Computed values

Ag3Cu2NiSn2 (space group Amm2, no. 38) / RPBE / electronic DOS in a window of about ±0.2 eV centered on the Fermi energy 0.409 states/eV per atom
Ti3Pd3Ga2B (space group Amm2), on the lattice of Ti3Ni3Ga2B / PBEsol / electronic DOS in a window of about ±0.2 eV centered on the Fermi energy 0.609 states/eV per atom